Relaxed structures from a DFT study of Al on Si's site next to F on O's site in Si2N2O (Cmc21)

They can include metastable forms and reference structures, such as a clean host or a free molecule. Learned potentials proposed many of the starting structures, and made any amorphous part.

A periodic cell (AlFN64O31Si63), relaxed in HSE06:
160
Lattice="-4.4433 -8.2584 -9.7141 4.4433 8.2584 -9.7141 13.33 2.7528 0" pbc="T T T"
N 1.942 -0.68 -17.751
N 6.398 2.076 -17.755
N 11.376 2.073 -17.757
O 8.89 1.14 -17.25
O 13.325 3.9 -17.23
Si 1.567 0.829 -17
Si 7.319 0.827 -17.003
Si 10.461 0.82 -17.006
Si 11.749 3.581 -16.995
N 2.496 -2.074 -15.328
N 1.957 0.686 -15.324
N 6.949 0.685 -15.329
N 10.845 0.657 -15.344
N 2.498 3.437 -15.327
N 6.392 3.44 -15.327
N 11.371 3.432 -15.326
O 8.882 4.372 -14.863
O 8.883 -1.154 -14.822
O 0.005 -1.124 -14.836
O 4.461 1.604 -14.819
Si 1.573 -0.829 -14.592
Si 7.316 -0.825 -14.57
Si 10.456 -0.841 -14.571
Si 2.894 1.932 -14.595
Si 6.035 1.93 -14.574
Si 11.746 1.91 -14.577
Si 7.321 4.686 -14.579
Si 10.451 4.703 -14.589
N 2.485 -3.436 -12.902
N 6.39 -3.432 -12.897
N 1.959 -0.687 -12.907
N 6.938 -0.676 -12.899
N 10.81 -0.724 -12.895
N 11.414 1.985 -12.924
N 2.54 2.084 -12.908
N 6.408 2.076 -12.902
N 6.963 4.83 -12.901
N 10.803 4.907 -12.95
N 15.286 7.575 -12.893
O -0.007 -4.364 -12.38
O 4.443 -1.605 -12.383
O 8.902 1.135 -12.375
O 4.467 3.914 -12.376
F 13.456 3.931 -12.38
O 8.866 6.721 -12.348
Si -1.579 -4.696 -12.14
Si 1.564 -4.68 -12.141
Si 2.879 -1.948 -12.141
Si 6.021 -1.922 -12.144
Si 1.757 0.805 -12.135
Si 7.33 0.829 -12.144
Si 10.481 0.801 -12.148
Si 2.899 3.604 -12.135
Si 6.043 3.586 -12.144
Al 11.657 3.574 -12.123
Si 7.308 6.345 -12.137
Si 10.438 6.359 -12.148
N -1.951 -4.835 -10.466
N 1.946 -4.825 -10.47
N 6.93 -4.827 -10.473
N 2.493 -2.076 -10.473
N 6.394 -2.071 -10.473
N 1.978 0.676 -10.469
N 6.941 0.681 -10.476
N 10.849 0.673 -10.465
N 2.498 3.43 -10.473
N 6.409 3.433 -10.472
N 6.92 6.182 -10.468
N 10.833 6.19 -10.471
N 11.386 8.944 -10.469
N 15.281 8.935 -10.471
N 11.407 3.445 -10.357
O 4.441 -3.894 -9.957
O 0.004 -1.146 -9.951
O 8.889 -1.149 -9.954
O 4.454 1.614 -9.954
O 4.437 7.116 -9.951
O 13.329 7.108 -9.957
O 0.001 -6.656 -9.945
O 8.889 4.378 -9.943
Si -1.573 -6.34 -9.711
Si 1.574 -6.335 -9.712
Si 2.869 -3.585 -9.712
Si 6.016 -3.579 -9.717
Si 1.569 -0.842 -9.707
Si 7.319 -0.826 -9.72
Si 10.463 -0.829 -9.713
Si 2.889 1.937 -9.697
Si 6.032 1.928 -9.717
Si 11.754 1.928 -9.687
Si 7.319 4.683 -9.711
Si 10.468 4.682 -9.688
Si 6.009 7.428 -9.711
Si 11.752 7.429 -9.716
Si 14.9 7.429 -9.716
Si 16.195 10.185 -9.713
N 6.934 -0.671 -8.054
N -1.95 -6.19 -8.038
N 2.488 -3.429 -8.044
N 6.394 -3.431 -8.049
N 1.95 -0.676 -8.043
N 10.831 -0.687 -8.036
N 2.491 2.071 -8.039
N 6.401 2.077 -8.045
N 11.401 2.05 -8.004
N 6.935 4.829 -8.04
N 10.82 4.833 -8.009
N 11.378 7.58 -8.041
N 15.283 7.571 -8.049
O -0.001 -4.364 -7.524
O 4.44 -1.604 -7.542
O 8.891 1.143 -7.526
O 4.443 3.891 -7.527
O 13.326 3.905 -7.519
O 8.882 6.669 -7.519
Si -1.574 -4.678 -7.289
Si 1.573 -4.677 -7.285
Si 2.871 -1.922 -7.286
Si 6.016 -1.917 -7.303
Si 1.565 0.828 -7.28
Si 7.318 0.829 -7.289
Si 10.46 0.82 -7.274
Si 2.87 3.58 -7.28
Si 6.017 3.581 -7.287
Si 11.751 3.58 -7.28
Si 7.313 6.336 -7.288
Si 10.453 6.342 -7.274
N 2.488 -2.067 -5.617
N 6.396 -2.056 -5.643
N 1.948 0.676 -5.612
N 6.946 0.686 -5.617
N 10.824 0.677 -5.599
N 2.493 3.421 -5.613
N 6.39 3.434 -5.615
N 11.379 3.437 -5.604
N 10.825 6.197 -5.601
O 8.885 -1.16 -5.075
O -0.009 -1.149 -5.106
O 4.448 1.602 -5.099
O 8.885 4.36 -5.09
Si 1.562 -0.83 -4.857
Si 7.308 -0.826 -4.857
Si 10.456 -0.829 -4.85
Si 2.874 1.915 -4.855
Si 6.02 1.923 -4.859
Si 11.751 1.926 -4.856
Si 7.312 4.674 -4.86
Si 10.458 4.682 -4.855
N 1.922 -0.689 -3.183
N 6.926 -0.657 -3.189
N 2.504 2.051 -3.182
N 6.397 2.081 -3.187
N 11.384 2.072 -3.182
O 8.89 1.147 -2.668
O 13.327 3.908 -2.661
Si 1.567 0.821 -2.426
Si 7.315 0.836 -2.429
Si 10.461 0.83 -2.426
Si 11.756 3.582 -2.428
N 1.949 0.675 -0.754

A periodic cell (AlFN64O31Si63, charge -2), relaxed in HSE06:
160
Lattice="-4.4433 -8.2584 -9.7141 4.4433 8.2584 -9.7141 13.33 2.7528 0" pbc="T T T"
N 1.955 -0.679 -17.761
N 6.396 2.075 -17.768
N 11.385 2.071 -17.757
O 8.891 1.138 -17.248
O 13.331 3.886 -17.218
Si 1.575 0.819 -16.989
Si 7.313 0.826 -17.006
Si 10.466 0.83 -17.001
Si 11.751 3.577 -16.993
N 6.936 0.685 -15.35
N 2.487 -2.083 -15.342
N 1.971 0.671 -15.325
N 10.856 0.682 -15.331
N 2.489 3.429 -15.327
N 6.404 3.436 -15.335
N 11.386 3.424 -15.317
O 8.892 -1.133 -14.882
O 0.022 -1.136 -14.786
O 4.455 1.629 -14.815
O 8.893 4.372 -14.787
Si 10.446 -0.824 -14.579
Si 2.882 1.921 -14.565
Si 6.036 1.921 -14.567
Si 11.777 1.919 -14.561
Si 7.312 4.682 -14.572
Si 10.473 4.675 -14.567
Si 1.607 -0.839 -14.542
Si 7.314 -0.826 -14.549
N 2.434 -3.457 -12.93
N 6.296 -3.421 -12.888
N 2.036 -0.705 -12.898
N 6.975 -0.65 -12.932
N 10.809 -0.677 -12.902
N 2.492 2.081 -12.903
N 6.428 2.105 -12.91
N 11.394 2.063 -12.892
N 6.924 4.844 -12.904
N 10.868 4.818 -12.896
N 15.284 7.583 -12.895
O -0.039 -4.39 -12.374
O 8.891 1.196 -12.357
O 13.371 3.849 -12.377
O 4.444 3.903 -12.365
O 8.893 6.636 -12.381
Si 1.546 -4.672 -12.152
Si 3.113 -1.973 -12.187
Si 7.306 0.806 -12.155
Si -1.611 -4.68 -12.143
Al 5.59 -1.673 -12.1
Si 1.635 0.784 -12.147
Si 10.444 0.835 -12.136
Si 2.87 3.579 -12.139
Si 6.024 3.582 -12.145
Si 11.794 3.566 -12.141
Si 7.311 6.343 -12.146
Si 10.47 6.323 -12.145
F 4.718 -0.13 -11.761
N -1.98 -4.829 -10.469
N 1.925 -4.824 -10.477
N 6.928 -4.802 -10.463
N 2.53 -2.089 -10.489
N 1.971 0.68 -10.464
N 10.845 0.673 -10.466
N 2.479 3.435 -10.472
N 6.41 3.444 -10.476
N 11.396 3.427 -10.47
N 6.939 6.196 -10.473
N 10.85 6.18 -10.476
N 11.361 8.936 -10.475
N 15.278 8.948 -10.469
N 6.281 -2.035 -10.369
N 6.993 0.71 -10.448
O 0.021 -1.147 -9.955
O 8.897 4.375 -9.955
O 13.328 7.131 -9.95
O -0.017 -6.652 -9.946
O 4.43 -3.982 -9.897
O 8.865 -1.155 -9.932
O 4.457 1.698 -9.862
O 4.437 7.113 -9.947
Si -1.592 -6.332 -9.716
Si 1.561 -6.326 -9.721
Si 2.872 -3.583 -9.725
Si 5.995 -3.548 -9.709
Si 1.615 -0.851 -9.745
Si 7.267 -0.842 -9.72
Si 10.429 -0.829 -9.709
Si 2.875 1.929 -9.707
Si 6.047 1.927 -9.716
Si 11.779 1.915 -9.713
Si 7.319 4.684 -9.72
Si 10.474 4.673 -9.716
Si 6.008 7.434 -9.715
Si 11.752 7.435 -9.716
Si 14.905 7.44 -9.716
Si 16.191 10.213 -9.726
N 1.958 -0.682 -8.054
N 6.931 4.828 -8.051
N 11.372 7.578 -8.051
N -1.963 -6.187 -8.042
N 2.479 -3.429 -8.045
N 6.382 -3.449 -8.012
N 6.955 -0.673 -8.014
N 10.836 -0.681 -8.039
N 2.47 2.079 -8.039
N 6.424 2.081 -8.039
N 11.389 2.069 -8.043
N 10.845 4.825 -8.048
N 15.285 7.58 -8.043
O -0.004 -4.375 -7.52
O 4.446 -1.61 -7.493
O 8.901 1.157 -7.495
O 4.442 3.888 -7.526
O 13.323 3.887 -7.518
O 8.888 6.644 -7.542
Si -1.579 -4.682 -7.284
Si 1.576 -4.678 -7.289
Si 2.871 -1.926 -7.292
Si 6.027 -1.926 -7.29
Si 1.567 0.819 -7.296
Si 7.326 0.83 -7.278
Si 10.471 0.829 -7.278
Si 2.868 3.578 -7.284
Si 6.019 3.574 -7.291
Si 11.747 3.579 -7.273
Si 7.316 6.329 -7.287
Si 10.462 6.329 -7.277
N 2.486 -2.07 -5.616
N 6.403 -2.076 -5.606
N 1.946 0.678 -5.621
N 6.935 0.684 -5.604
N 10.854 0.679 -5.608
N 2.497 3.437 -5.61
N 6.38 3.423 -5.622
N 11.358 3.438 -5.613
N 10.835 6.19 -5.619
O 8.869 4.366 -5.158
O -0.007 -1.133 -5.088
O 8.892 -1.134 -5.088
O 4.43 1.599 -5.086
Si 1.566 -0.825 -4.859
Si 7.315 -0.826 -4.857
Si 10.468 -0.824 -4.852
Si 2.856 1.925 -4.856
Si 6.006 1.925 -4.856
Si 7.306 4.667 -4.857
Si 11.746 1.947 -4.841
Si 10.437 4.697 -4.811
N 1.948 -0.669 -3.187
N 6.937 -0.685 -3.184
N 2.454 2.073 -3.19
N 6.366 2.059 -3.181
N 11.373 2.082 -3.174
O 8.878 1.134 -2.661
O 13.291 3.895 -2.666
Si 1.525 0.834 -2.431
Si 7.302 0.829 -2.431
Si 10.461 0.841 -2.429
Si 11.678 3.657 -2.443
N 1.932 0.683 -0.761

A periodic cell (AlFN64O31Si63), relaxed in DD-r2SCAN (31.1% exact exchange):
160
Lattice="-4.4162 -8.2106 -9.6588 4.4162 8.2106 -9.6588 13.2486 2.7369 0" pbc="T T T"
N 6.354 2.063 -17.652
N 11.312 2.059 -17.654
N 1.925 -0.678 -17.648
O 8.836 1.136 -17.154
O 13.244 3.88 -17.135
Si 1.557 0.825 -16.903
Si 7.275 0.824 -16.905
Si 10.397 0.816 -16.908
Si 11.679 3.561 -16.898
N 10.773 0.656 -15.254
N 2.488 -2.06 -15.238
N 1.94 0.685 -15.235
N 6.912 0.683 -15.239
N 2.487 3.419 -15.237
N 6.347 3.422 -15.237
N 11.307 3.414 -15.236
O 0.006 -1.122 -14.757
O 8.828 4.345 -14.78
O 8.829 -1.149 -14.741
O 4.433 1.593 -14.735
Si 1.563 -0.826 -14.509
Si 7.272 -0.821 -14.487
Si 10.391 -0.837 -14.488
Si 2.877 1.92 -14.511
Si 5.996 1.918 -14.49
Si 11.677 1.898 -14.493
Si 7.277 4.658 -14.495
Si 10.387 4.674 -14.505
N 10.732 4.876 -12.873
N 2.475 -3.417 -12.827
N 6.346 -3.413 -12.821
N 1.94 -0.685 -12.831
N 6.901 -0.673 -12.824
N 10.739 -0.722 -12.819
N 11.353 1.971 -12.848
N 2.526 2.07 -12.832
N 6.364 2.063 -12.826
N 6.925 4.8 -12.825
N 15.188 7.53 -12.818
O -0.007 -4.336 -12.313
O 4.415 -1.592 -12.316
O 8.848 1.132 -12.308
O 4.439 3.892 -12.309
F 13.373 3.907 -12.314
O 8.812 6.684 -12.281
Si -1.569 -4.668 -12.071
Si 1.553 -4.652 -12.072
Si 2.862 -1.936 -12.071
Si 5.983 -1.91 -12.075
Si 1.741 0.8 -12.066
Si 7.287 0.826 -12.074
Si 10.418 0.798 -12.079
Si 2.881 3.584 -12.066
Si 6.005 3.566 -12.075
Al 11.594 3.555 -12.054
Si 7.264 6.309 -12.067
Si 10.374 6.323 -12.078
N -1.933 -4.805 -10.404
N 1.929 -4.794 -10.409
N 6.893 -4.797 -10.411
N 2.484 -2.061 -10.412
N 6.349 -2.056 -10.412
N 1.958 0.675 -10.408
N 6.905 0.68 -10.414
N 10.777 0.672 -10.403
N 2.488 3.412 -10.411
N 6.364 3.415 -10.411
N 6.883 6.148 -10.407
N 10.761 6.157 -10.408
N 11.322 8.895 -10.407
N 15.183 8.886 -10.409
N 11.345 3.427 -10.297
O 0.001 -6.619 -9.892
O 4.414 -3.874 -9.903
O 0.004 -1.144 -9.895
O 8.835 -1.145 -9.901
O 4.426 1.602 -9.901
O 8.836 4.35 -9.89
O 4.41 7.073 -9.898
O 13.248 7.065 -9.903
Si -1.562 -6.304 -9.656
Si 1.564 -6.298 -9.656
Si 2.852 -3.564 -9.656
Si 5.978 -3.559 -9.661
Si 1.559 -0.837 -9.651
Si 7.275 -0.822 -9.665
Si 10.398 -0.824 -9.657
Si 5.994 1.916 -9.661
Si 7.276 4.655 -9.656
Si 5.972 7.385 -9.655
Si 11.681 7.386 -9.66
Si 14.808 7.386 -9.66
Si 16.097 10.126 -9.657
Si 2.871 1.925 -9.642
Si 11.684 1.916 -9.632
Si 10.404 4.654 -9.633
N -1.932 -6.155 -7.99
N 2.478 -3.41 -7.996
N 6.35 -3.413 -8.001
N 1.934 -0.674 -7.995
N 6.897 -0.669 -8.006
N 10.759 -0.685 -7.989
N 11.336 2.037 -7.957
N 2.481 2.057 -7.991
N 6.356 2.063 -7.997
N 6.898 4.799 -7.992
N 10.749 4.803 -7.962
N 11.314 7.535 -7.993
N 15.184 7.526 -8
O -0.001 -4.336 -7.485
O 4.413 -1.593 -7.502
O 8.836 1.139 -7.487
O 4.415 3.872 -7.487
O 13.245 3.884 -7.479
O 8.828 6.633 -7.48
Si 5.979 -1.905 -7.261
Si -1.564 -4.65 -7.247
Si 1.562 -4.648 -7.243
Si 2.855 -1.91 -7.244
Si 1.555 0.824 -7.238
Si 7.274 0.826 -7.247
Si 10.395 0.817 -7.233
Si 2.853 3.56 -7.238
Si 5.98 3.561 -7.246
Si 11.681 3.56 -7.238
Si 7.27 6.3 -7.246
Si 10.389 6.307 -7.232
N 2.478 -2.053 -5.582
N 6.353 -2.042 -5.608
N 1.931 0.674 -5.578
N 6.909 0.684 -5.583
N 10.753 0.676 -5.566
N 2.483 3.403 -5.578
N 6.346 3.416 -5.582
N 11.315 3.419 -5.57
N 10.753 6.163 -5.567
O -0.009 -1.144 -5.08
O 4.42 1.591 -5.073
O 8.831 4.332 -5.064
O 8.831 -1.155 -5.049
Si 1.552 -0.826 -4.829
Si 7.264 -0.821 -4.829
Si 10.391 -0.825 -4.823
Si 2.858 1.903 -4.826
Si 5.982 1.912 -4.831
Si 11.681 1.915 -4.828
Si 7.269 4.646 -4.832
Si 10.393 4.654 -4.827
N 1.905 -0.687 -3.163
N 6.889 -0.655 -3.168
N 2.494 2.038 -3.161
N 6.352 2.067 -3.167
N 11.319 2.058 -3.162
O 8.836 1.143 -2.655
O 13.246 3.888 -2.649
Si 1.557 0.818 -2.411
Si 7.271 0.832 -2.414
Si 10.396 0.827 -2.412
Si 11.685 3.563 -2.414
N 1.932 0.673 -0.747

A periodic cell (AlFN64O31Si63, charge -2), relaxed in DD-r2SCAN (31.1% exact exchange):
160
Lattice="-4.4162 -8.2106 -9.6588 4.4162 8.2106 -9.6588 13.2486 2.7369 0" pbc="T T T"
N 1.937 -0.677 -17.66
N 6.352 2.061 -17.666
N 11.32 2.058 -17.655
O 8.836 1.134 -17.154
O 13.249 3.867 -17.125
Si 1.564 0.816 -16.893
Si 7.269 0.822 -16.91
Si 10.4 0.826 -16.906
Si 11.679 3.558 -16.899
N 2.475 -2.069 -15.255
N 6.899 0.682 -15.262
N 1.953 0.67 -15.238
N 10.784 0.68 -15.243
N 2.479 3.411 -15.239
N 6.359 3.418 -15.247
N 11.321 3.406 -15.229
O 8.837 -1.128 -14.802
O 0.022 -1.131 -14.706
O 4.428 1.616 -14.734
O 8.838 4.345 -14.707
Si 1.596 -0.835 -14.461
Si 7.27 -0.823 -14.468
Si 10.381 -0.82 -14.498
Si 2.866 1.91 -14.483
Si 5.999 1.909 -14.484
Si 11.705 1.907 -14.48
Si 10.408 4.647 -14.485
Si 7.268 4.654 -14.49
N 2.422 -3.44 -12.858
N 6.937 -0.646 -12.858
N 6.252 -3.404 -12.816
N 2.021 -0.702 -12.825
N 10.737 -0.675 -12.828
N 11.329 2.049 -12.819
N 2.482 2.068 -12.829
N 6.384 2.092 -12.837
N 6.887 4.815 -12.83
N 10.798 4.788 -12.822
N 15.185 7.538 -12.821
O -0.04 -4.362 -12.309
O 8.837 1.193 -12.291
O 13.291 3.827 -12.311
O 4.417 3.883 -12.299
O 8.839 6.599 -12.316
Si -1.602 -4.652 -12.075
Si 1.534 -4.644 -12.084
Si 3.088 -1.963 -12.12
Si 1.626 0.78 -12.079
Si 7.262 0.804 -12.086
Si 10.379 0.832 -12.068
Si 11.723 3.546 -12.073
Si 2.853 3.56 -12.071
Si 5.986 3.562 -12.077
Si 7.267 6.308 -12.079
Si 10.406 6.287 -12.077
Al 5.552 -1.655 -12.032
F 4.702 -0.112 -11.692
N -1.963 -4.799 -10.409
N 1.908 -4.795 -10.417
N 6.891 -4.771 -10.402
N 2.518 -2.077 -10.429
N 1.956 0.677 -10.405
N 6.956 0.708 -10.388
N 10.773 0.671 -10.405
N 2.469 3.417 -10.411
N 6.366 3.427 -10.416
N 11.331 3.409 -10.41
N 10.778 6.146 -10.416
N 6.902 6.163 -10.413
N 11.297 8.887 -10.416
N 15.179 8.899 -10.409
N 6.236 -2.019 -10.308
O -0.018 -6.616 -9.894
O 8.81 -1.151 -9.88
O 0.021 -1.141 -9.903
O 8.842 4.348 -9.903
O 4.41 7.07 -9.895
O 13.246 7.088 -9.899
O 4.403 -3.962 -9.844
O 4.43 1.686 -9.809
Si -1.583 -6.296 -9.662
Si 1.549 -6.291 -9.667
Si 2.855 -3.564 -9.67
Si 5.957 -3.527 -9.655
Si 1.605 -0.847 -9.691
Si 7.223 -0.837 -9.666
Si 10.364 -0.825 -9.655
Si 2.859 1.918 -9.653
Si 6.01 1.915 -9.662
Si 11.707 1.903 -9.659
Si 10.409 4.646 -9.662
Si 7.275 4.656 -9.666
Si 5.97 7.39 -9.661
Si 11.681 7.391 -9.662
Si 14.813 7.397 -9.662
Si 16.093 10.154 -9.672
N -1.946 -6.153 -7.996
N 2.468 -3.411 -7.999
N 6.337 -3.43 -7.966
N 1.941 -0.68 -8.008
N 6.918 -0.671 -7.968
N 10.764 -0.679 -7.992
N 2.459 2.065 -7.993
N 6.38 2.067 -7.993
N 11.325 2.055 -7.997
N 6.893 4.798 -8.006
N 10.772 4.795 -8.002
N 11.307 7.533 -8.005
N 15.186 7.535 -7.997
O -0.005 -4.347 -7.482
O 4.419 -1.598 -7.454
O 8.847 1.153 -7.457
O 4.414 3.867 -7.489
O 13.241 3.866 -7.481
O 8.833 6.607 -7.504
Si 2.854 -1.914 -7.251
Si 1.556 0.815 -7.256
Si 5.981 3.555 -7.252
Si -1.569 -4.654 -7.244
Si 1.565 -4.651 -7.248
Si 5.99 -1.914 -7.249
Si 7.282 0.826 -7.238
Si 10.407 0.825 -7.237
Si 2.85 3.558 -7.244
Si 11.676 3.559 -7.232
Si 7.271 6.293 -7.248
Si 10.397 6.294 -7.237
N 2.475 -2.056 -5.584
N 6.359 -2.062 -5.574
N 1.928 0.676 -5.589
N 6.897 0.682 -5.572
N 10.783 0.677 -5.576
N 2.486 3.419 -5.578
N 6.334 3.405 -5.591
N 11.293 3.42 -5.581
N 10.763 6.156 -5.588
O -0.008 -1.128 -5.063
O 8.838 -1.129 -5.064
O 4.402 1.587 -5.062
O 8.814 4.337 -5.133
Si 1.556 -0.821 -4.832
Si 7.271 -0.821 -4.831
Si 10.404 -0.819 -4.825
Si 2.838 1.913 -4.83
Si 5.967 1.913 -4.83
Si 11.675 1.936 -4.814
Si 7.261 4.638 -4.833
Si 10.371 4.669 -4.785
N 1.931 -0.667 -3.168
N 6.9 -0.682 -3.166
N 6.321 2.045 -3.163
N 2.443 2.06 -3.172
N 11.308 2.069 -3.155
O 8.823 1.131 -2.651
O 13.209 3.875 -2.656
Si 1.514 0.83 -2.418
Si 7.258 0.826 -2.419
Si 10.396 0.838 -2.416
Si 11.607 3.638 -2.43
N 1.914 0.681 -0.756

A periodic cell (AlFN64O31Si63), relaxed in r2SCAN:
160
Lattice="-4.4423 -8.2515 -9.7119 4.4423 8.2515 -9.7119 13.327 2.7505 0" pbc="T T T"
N 1.929 -0.683 -17.742
N 6.384 2.071 -17.745
N 11.387 2.067 -17.747
O 8.888 1.16 -17.257
O 13.323 3.917 -17.238
Si 1.564 0.832 -16.995
Si 7.32 0.83 -16.997
Si 10.456 0.822 -17
Si 11.75 3.58 -16.989
N 2.51 -2.067 -15.319
N 1.944 0.69 -15.315
N 6.961 0.688 -15.32
N 10.828 0.661 -15.334
N 2.51 3.438 -15.318
N 6.377 3.441 -15.318
N 11.382 3.434 -15.316
O 8.88 4.348 -14.871
O 8.881 -1.173 -14.83
O 0.005 -1.145 -14.848
O 4.46 1.583 -14.826
Si 1.569 -0.831 -14.588
Si 7.317 -0.827 -14.566
Si 10.45 -0.843 -14.566
Si 2.896 1.928 -14.59
Si 6.03 1.926 -14.568
Si 11.747 1.905 -14.571
Si 7.322 4.679 -14.574
Si 10.446 4.696 -14.583
N 2.497 -3.437 -12.894
N 6.375 -3.432 -12.888
N 1.944 -0.69 -12.899
N 6.95 -0.679 -12.891
N 10.794 -0.728 -12.886
N 11.429 1.979 -12.915
N 2.551 2.079 -12.899
N 6.394 2.071 -12.893
N 6.975 4.822 -12.893
N 10.786 4.897 -12.94
N 15.271 7.565 -12.885
O -0.008 -4.34 -12.389
O 4.441 -1.582 -12.392
O 8.901 1.155 -12.385
O 4.467 3.93 -12.385
F 13.451 3.948 -12.394
O 8.864 6.737 -12.357
Si -1.577 -4.689 -12.136
Si 1.56 -4.674 -12.137
Si 2.881 -1.944 -12.136
Si 6.017 -1.917 -12.14
Si 1.753 0.806 -12.131
Si 7.332 0.832 -12.14
Si 10.478 0.804 -12.144
Si 2.901 3.604 -12.131
Si 6.04 3.586 -12.14
Al 11.664 3.573 -12.119
Si 7.31 6.342 -12.133
Si 10.433 6.356 -12.143
N -1.937 -4.826 -10.458
N 1.933 -4.817 -10.463
N 6.942 -4.819 -10.465
N 2.506 -2.069 -10.465
N 6.379 -2.064 -10.466
N 1.962 0.68 -10.462
N 6.953 0.685 -10.468
N 10.833 0.677 -10.457
N 2.511 3.432 -10.465
N 6.394 3.434 -10.465
N 6.933 6.181 -10.461
N 10.817 6.189 -10.463
N 11.396 8.94 -10.461
N 15.265 8.932 -10.463
N 11.421 3.447 -10.351
O 0.001 -6.67 -9.955
O 4.44 -3.911 -9.966
O 0.004 -1.167 -9.958
O 8.887 -1.168 -9.964
O 4.452 1.592 -9.963
O 8.889 4.353 -9.953
O 4.436 7.09 -9.96
O 13.326 7.083 -9.966
Si -1.57 -6.337 -9.708
Si 1.571 -6.332 -9.708
Si 2.871 -3.584 -9.708
Si 6.012 -3.578 -9.713
Si 1.566 -0.843 -9.703
Si 7.32 -0.827 -9.716
Si 10.458 -0.83 -9.709
Si 2.89 1.933 -9.693
Si 6.028 1.924 -9.713
Si 11.755 1.925 -9.683
Si 7.321 4.676 -9.708
Si 10.464 4.675 -9.685
Si 6.005 7.42 -9.707
Si 11.752 7.42 -9.712
Si 14.893 7.421 -9.712
Si 16.195 10.175 -9.708
N -1.936 -6.188 -8.031
N 2.5 -3.429 -8.036
N 6.38 -3.432 -8.041
N 1.938 -0.679 -8.036
N 6.946 -0.674 -8.047
N 10.815 -0.69 -8.029
N 11.411 2.045 -7.997
N 2.504 2.065 -8.032
N 6.386 2.071 -8.038
N 6.947 4.821 -8.033
N 10.805 4.825 -8.003
N 11.389 7.57 -8.034
N 15.266 7.561 -8.041
O 4.44 -1.583 -7.551
O -0.001 -4.34 -7.535
O 8.889 1.163 -7.536
O 4.441 3.909 -7.537
O 13.323 3.921 -7.529
O 8.88 6.684 -7.53
Si -1.571 -4.671 -7.286
Si 1.57 -4.67 -7.282
Si 2.874 -1.918 -7.283
Si 6.013 -1.913 -7.299
Si 1.562 0.83 -7.277
Si 7.319 0.832 -7.286
Si 10.455 0.822 -7.271
Si 2.872 3.58 -7.277
Si 6.013 3.581 -7.284
Si 11.751 3.58 -7.276
Si 7.315 6.333 -7.285
Si 10.449 6.339 -7.271
N 2.501 -2.061 -5.61
N 6.382 -2.05 -5.635
N 1.935 0.679 -5.605
N 6.957 0.689 -5.61
N 10.809 0.681 -5.593
N 2.505 3.422 -5.606
N 6.376 3.435 -5.609
N 11.39 3.438 -5.597
N 10.809 6.196 -5.595
O -0.009 -1.168 -5.116
O 8.883 -1.178 -5.085
O 4.447 1.581 -5.11
O 8.883 4.336 -5.1
Si 1.559 -0.832 -4.854
Si 7.309 -0.827 -4.854
Si 2.876 1.911 -4.852
Si 6.015 1.92 -4.856
Si 11.752 1.922 -4.853
Si 7.313 4.668 -4.858
Si 10.453 4.676 -4.852
Si 10.451 -0.83 -4.848
N 1.909 -0.693 -3.177
N 6.938 -0.661 -3.182
N 2.517 2.046 -3.175
N 6.382 2.075 -3.181
N 11.394 2.067 -3.176
O 8.888 1.166 -2.679
O 13.324 3.925 -2.672
Si 1.564 0.823 -2.424
Si 7.316 0.838 -2.426
Si 10.456 0.833 -2.424
Si 11.756 3.582 -2.426
N 1.935 0.678 -0.748
